Al4Sb3Bi (space group #8) was studied in PBEsol, where its calculated direct gap Eg,dir equals 0.723 eV.

K2CuAsCl6 (space group #225) was studied in rev-vdW-DF2, where its elastic stiffness coefficient c44 equals 14.83 GPa, its Voigt-Reuss-Hill Poisson ratio ν_VRH equals 0.323, its longitudinal sound velocity vl (polycrystalline) equals 4.467 km/s, its transverse sound velocity vt of the polycrystalline aggregate equals 2.284 km/s and its ΘD (elastic) equals 261.2 K.

CsMnCoF5 (space group #74) was studied in r2SCAN, where its largest atomic spin magnetic moment equals 4.590 Bohr magnetons.

ordered Hf0.25Zr0.5Ti0.25O2 (space group #38) was studied in PBEsol (remark: doubtful), where its me* equals 1.33 mₑ.